Computed values

At the PBEsol level, rhombohedral Sc$_4$RhCo$_2$Hg [R$\bar{3}$m, No. 166] shows a D(E) averaged from about 0.2 eV below to about 0.2 eV above E$_F$ of 0.639 states/eV per atom, a spin polarisation in the vicinity of the Fermi level of -4.40 % and a max. atomic spin moment m$_s$ of 0.419 μ_B.
At the r2SCAN level, ScIr2Al [Fm-3m] (on the lattice of ScIr2Cd) shows a D(E) averaged from about 0.2 eV below to about 0.2 eV above E$_F$ of 0.105 states/eV per atom, a G$_{VRH}$ of 81.78 GPa, an isotropic Young's modulus in the Voigt–Reuss–Hill (VRH) scheme of 202.1 GPa, an elastic stiffness constant C$_{11}$ of 239.4 GPa, an elastic stiffness constant C$_{12}$ of 71.33 GPa and an elastic stiffness constant C$_{44}$ of 80.32 GPa.
At the PET-OMat-S (machine-learned potential) level, tetragonal NiIrCu$_6$ [P4/mmm, No. 123] shows an atomic volume of 12.1 Å3/atom.
At the rev-vdW-DF2 level, Bi3SbSeTe5 [R3m] (+2% biaxial strain in the (0001) plane) shows an E$_{strain}$ of 5.062 meV per atom and a mean in-plane stress (negative in compression) of 1.199 GPa.
According to PET-MAD-S 1.6 (machine-learned potential), tetragonal Cs$_2$PdHgBr$_6$ [I4/mmm, No. 139] has an atomic volume of 34.6 Å3/atom.
At the HSE06 level, hexagonal Cr$_2$MoVN$_4$ [P$\bar{6}$m2, No. 187] (P-6m2 order with 18% unlike pairs) shows a D(E) averaged from about 0.4 eV below to about 0.4 eV above E$_F$ of 0.326 states/eV per atom.
According to TASK, monoclinic HgBr$_3$ [C2, No. 5] has an electron effective mass m* of 0.97 m_0.
At the BLYP level, cubic Ag$_{12}$In$_3$Bi [Im$\bar{3}$m, No. 229] (remark: doubtful: the k-mesh, or the interpolation on it, may be too coarse) shows a D(E) averaged from about 0.4 eV below to about 0.4 eV above E$_F$ of 0.307 states/eV per atom.
At the PBEsol level, Cu2Al2SSe3 [P1] shows an E$_f$ of -0.65 eV/atom.
According to CHGNet 0.3.0 (machine-learned potential), NiCu3O6 [Cmmm] (remark: without LO-TO splitting) has a top zone-centre optical mode of 615 1/cm.
According to PBEsol, orthorhombic In$_2$Al$_3$PAs$_4$ [Imm2, No. 44] (remark: without LO-TO splitting) has a top zone-centre optical mode of 392 1/cm.
According to r2SCAN, NbCo2Ge [Fm-3m] has a D(E) averaged from about 0.2 eV below to about 0.2 eV above E$_F$ of 0.363 states/eV per atom, a mean Fermi speed of 4.004 10⁵ m/s, a spin polarisation in the vicinity of the Fermi level of 80.04 % and a max. atomic spin moment m$_s$ of 1.405 μ_B.